formula, space group, system, theory, remark, surface energy σ [J m-2]
RbSnTe3, P-1, (100) surface, r²SCAN+rVV10, -, 0.2
Tb(SO3)F, P21/m, (100) surface, r²SCAN, -, 0.6
GdCo3Ga2, P6/mmm, (10-10) surface, r²SCAN, -, 1.6
scandium indium nitride (ScInN2), Pna2_1, (010) surface, r²SCAN, -, 1.6
titanium aluminum antimonide (Ti7Al24Sb), P4/mmm, (212) surface, r²SCAN, -, 1.5
(20-1)-oriented intermetallic Cd2InBi5 surface, Cm, -, RPBE, perhaps lowered by a distortion, 0.1
ThAs2, Pnma, (101) surface, r²SCAN, -, 1.1
tantalum vanadium silicide (Ta2V3Si), P6_3/mmc, (11-20) surface, r²SCAN, -, 2.7
Sc3Hf2Sb3, P63/mcm, (0001) surface, r²SCAN, -, 1.3
(100)-oriented C15 LaIr2 surface, -, -, r²SCAN, -, 1.8
magnesium cobalt silicide (MgCo7Si16), Fm-3m, "(331) surface, spin-restricted", r²SCAN, perhaps lowered by a distortion, 1.4
hafnium zirconium oxide (HfZr3O), R-3, (10-11) surface, r²SCAN, -, 2.0